Calculated properties

HSE predicts that an Al vacancy near the SiO2/polar-Al0.25Ga0.75N interfaces (d = 3.9 Å from interface 2 into Al0.25Ga0.75N, (000-1) N-face of Al0.25Ga0.75N abutting SiO2, NN: 4 N) (remark: one site in one model; the defect moves or rebonds away from this site; not converged with the cell's size; a broken-symmetry spin state; this method missed its lab check) has a spacing of the (q/q−1) and (q+1/q) charge transition levels, U_eff = ε(q/q−1) − ε(q+1/q), at q = +2 of -0.06 eV and a spacing of the (q/q−1) and (q+1/q) charge transition levels, U_eff = ε(q/q−1) − ε(q+1/q), at q = +1 of -0.41 eV. r2SCAN ΔSCF gives a vacancy of S next to interstitial H in zinc-blende ZnS (F-43m) (charge +1, atom: Zn with 1 H at 1.79 Å and 3 S at 2.33 to 2.39 Å, 1.8 Å from the defect) (remark: such values missed their lab check, which had only other elements) a Zn 2p core-level shift (CLS) referenced to the ideal bulk crystal of 0.56 eV, an initial-state component of the zinc 2p XPS chemical shift, referenced to the defect-free host of 0.54 eV and a final-state relaxation contribution to the Zn 2p BE shift from the perfect-lattice value of 0.02 eV. TASK predicts that C_O+H near the a-SiO2/a-InGaZnO4 interface (model 2) (depth in a-SiO2 = 1.7 Å, relative to interface 1) (remark: one site in one model; the passivant doesn't stay bonded at the defect; a nearby site is lower; a lower state of another sort isn't counted; includes a wider rearrangement of the stack; an unsure charge correction; the same calculation in HSE06 missed its lab check) has a +5/+4 trap level above the valence band edge of amorphous InGaZnO4 of 0.54 eV. r²SCAN predicts that an Sb atom dissolved interstitially in amorphous W4N (optimized from starting points in the largest free-volume pockets, avg. over sites) (remark: a learned potential made the glass) has a Bader charge of Sb at rest of -0.38 e, a V_B(Sb), relaxed site of 19.7 Å3, a magnetic moment of Sb at rest of 0 μB and a shortest interatomic distance from Sb after relaxation of 2.58 Å. r2SCAN-D4//ωB97X-D3(BJ) predicts that the gas-phase dissociative electron attachment e⁻ + Y(NH2)(NMe2)2 → Y(NMe2)2 + NH2⁻ (remark: not checked against measurements) has a thermodynamic threshold energy at 0 K of 3.40 eV. RPBE//rev-vdW-DF2 gives the dissociation of adsorbed N2H4 into adsorbed NH2NH and H on CH2CHCH2-precovered Ru(0001) (2.9 CH2CHCH2 per nm²) (1.02 nm² surface supercell) a reaction barrier measured from the adsorbed reactant of 0.79 eV, an E_TS − E(separately adsorbed products) of 1.46 eV and a ΔE_a,app (covered − clean), with gas-phase reference states of 0.65 eV. DD-PBE0 on HSE06 geometries predicts that C on N's site next to Ti on Al's site in wurtzite AlN (P63mc) (charge -1, spin 1/2, about Cs symmetry, nucleus: Al with 3 N at 1.91 to 1.92 Å and 1 C at 1.92 Å, 3.0 Å from the atom with the most spin) has a ²⁷Al quadrupolar coupling constant of -5.39 MHz and a N↑ − N↓ in the atom's Voronoi cell of -0.001 electrons. r2SCAN+rVV10 gives a neutral Bi atom on Si's site in clean Si(001)-2×1, strained by +3.0% in its plane (2.51 nm² cell) (remark: a bare dimer is flat rather than buckled in some state; a structure isn't fully relaxed; includes a rearrangement of the surface; on this stretched face a flat dimer may be lower; the reference has a trapped carrier, so it depends on that one's depth) a mean bond length of Bi to its host neighbors in the third layer below a dimer row of 2.86 Å. r2SCAN+rVV10 on rev-vdW-DF2 geometries gives an ordered monolayer of the carboxylic acid C8H8O2 (R-COOH → RCOO* + ½ H2, R = benzyl) on bare Ir(111) (4.49 molecules per nm², 2 per cell) (remark: this kind of calculation missed its lab check; such changes were mostly too negative) a Φ_coated − Φ_uncoated of -1.93 eV. PBE0-D3(BJ)/SMD//B3LYP-D4 gives the aqueous etch step in which OH⁻ breaks the Si-O bond of the Si(C2H5)(CH3)2-OSiH3 cluster (a model for a silylated oxide or low-k layer) (3 added explicit waters, c(etchant) = 1 mol/L, along the associative path) (remark: this method missed its lab check) a ΔG‡ at 25 °C (maximum rise in G from the reactants or any prior minimum) of 79.2 kJ mol⁻¹ and a log10 of the reaction rate per bond in 1/s from the Eyring equation at 25 °C with 1 M etchant of -1.1. PW6B95-D3(BJ)//ωB97X-D3(BJ) gives the gas-phase protolysis ScCp2Cl + CH3OH → Sc(CH3O)CpCl + CpH (remark: the same calculation in ωB97M-V missed its lab check on activation energies; the saddle lies below the separated products) an enthalpy of the singlet transition state relative to the separated reactants at 298 K of 29.9 kJ mol⁻¹. B3LYP-D4/C-PCM predicts that the fourth transition state in the aqueous cleavage of the Si-Si bond of SiF3-Si(SiH3)(GeH3)2 (a cluster model of SiGe) by OH⁻ (3 further explicit waters, etchant at 1 mol/L, associative path; at this point: H transfer) has a Si(central)–Si(leaving) bond length of 4.665 Å and an imag. freq. (abs. value) of 785 cm^-1. r²SCAN gives 1L SnSiSSe (SnS-type, top Si/Se, bottom Sn/S) (structural relaxation initialized in a polar state) (remark: not checked against measurements; another form is lower than the polar one) an armchair-direction cell parameter of 4.800 Å, a lattice parameter (zigzag) of 3.701 Å, a vertical distance between the topmost and bottommost atoms of 2.69 Å, a ferroelectric displacement of the metal atoms in the armchair direction of 0.687 Å and an electrostatic potential step ΔV (upper minus lower vacuum) of -0.975 V. one-shot HSE06 on r2SCAN+rVV10 orbitals and geometries predicts that a free-standing (001) film of 6 cation layers cut from antipolar orthorhombic (Pbca) HfO2 (indexed on a 10.0 × 5.2 × 5.0 Å cell, bare, doped with 2 Al for Hf and 1 O vacancy per 52 Å² cell, dopants in the outermost cation layer) (remark: not checked against measurements; the k-mesh can miss a band edge) has an ionization energy of the surface near the dopants of 6.97 eV, an energy from the valence band maximum to the vacuum level at the far face of 7.85 eV, a surface electron affinity on the side of the slab closer to the dopants of 1.95 eV, an electron affinity E_ea of the film face away from the dopants of 2.83 eV and a computed band gap E_g (counting any surface states) of 5.02 eV. RPBE//r2SCAN+rVV10 predicts that the reaction SiH2(NEt2)2 → SiH2(NEt2)* + NEt2* (dissociative adsorption) on bare α-Al2O3(0001) (1.37 nm² surface cell) (remark: r2SCAN+rVV10 missed its lab check on barriers; the saddle may be that of another motion) has an E_act (adsorbed reactants → TS) of 1.31 eV, a TS energy relative to isolated reactants of 0.20 eV and an activation energy of the backward reaction of 0.10 eV. CCSD(T)//ωB97X-D3(BJ) predicts that the gas-phase dissociative ionization e⁻ + PGMEA → CH3OCH2C(CH3)OC(O)CH3 + H⁺ + 2 e⁻ (parent molecule: 1-methoxy-2-propyl acetate) has a thermodynamic threshold energy at 0 K of 17.83 eV.